Calculated properties

Within r²SCAN-D4/SMD//B3LYP-D4, H₃PO₄ attack on a Hf(OH)F₂-OHf(OH)₃ cluster representing HfO₂ with Hf–O bond rupture in aqueous medium (1 M etchant, 3 more waters treated explicitly, bond from the metal to the incoming group forms first) (remark: this method missed its lab check; the change with temperature is unreliable; the metal has fewer neighbors than in many solids, so may react far more easily than its film; the metal may hold too few waters; ωB97M-V's barriers on metals are below measured ones; forms with a further bridge, which can be much lower, were left out) is found to have a log10 of the reaction rate per bond in 1/s from the Eyring equation at 80 °C with 1 M etchant of 5.6 and a log10 of the reaction rate per bond in 1/s from the Eyring equation at 160 °C with 1 M etchant of 6.5.